First-principles data

formula	symmetry	case	method	remark	result
Mg₂₅SnSe₂₇	I4mm, no. 107	Ag interstitial (Agᵢ)	r²SCAN+rVV10	may include the filling of a band	single-atom silver binding energy in the host 0.08 eV
HfV(PO4)3	R-3	interstitial Ag	DFT (r2SCAN)	may include the filling of a band	single-atom silver binding energy in the host 0.30 eV
Mg10Cd4SnTe16	Imm2	interstitial Ag	r²SCAN+rVV10	may include the filling of a band	single-atom silver binding energy in the host -0.02 eV
Cd30SnSe24S8	P-43m	interstitial Ag	r²SCAN+rVV10	may include the filling of a band	single-atom silver binding energy in the host 0.88 eV
Cd₁₄TiTe₁₆	P4̄2m, no. 111	Ag interstitial (Agᵢ)	r²SCAN+rVV10	-	single-atom silver binding energy in the host -0.10 eV; effective volume of one added silver atom 21.6 Å^3; ΔM_tot of the cell on adding one Ag atom 1 Bohr magnetons
Li₂PbCd₁₃Se₁₆	I4̄2m, no. 121	Ag interstitial (Agᵢ)	r²SCAN+rVV10	may include the filling of a band	single-atom silver binding energy in the host -0.21 eV
Na₃VSe₄	I4̄2d, no. 122	Ag interstitial (Agᵢ)	r²SCAN+rVV10	may include the filling of a band	single-atom silver binding energy in the host -0.59 eV